We ran PBEsol on wz-AlN with a cation-site Y concentration of 8.33% ((0001) thin film, in-plane biaxial strain -2%, one Al44Y4N48 quasirandom supercell, homogeneous ferroelectric switching along the path through the planar h-BN-like configuration) and found that its switched charge density along c divided by two (P_s) is 136.4 μC/cm².